When HNMe2 adsorbed on GaN(0001), with H on three in four of the top Ga atoms (coverage 0.95 per nm², intact) is calculated with r2SCAN+rVV10 (remark: not checked against measurements; the slab has an unscreened polarization field; a bond of the surface opens), the adsorption energy (negative if bound) is -1.84 eV.
We ran ωB97M-V//r2SCAN+rVV10 on GaMe3 adsorbed on Ge(110), with one H on each top Ge atom (coverage 0.74 per nm², intact) (remark: not checked against measurements) and found that its adsorption energy (negative if bound) is -0.45 eV.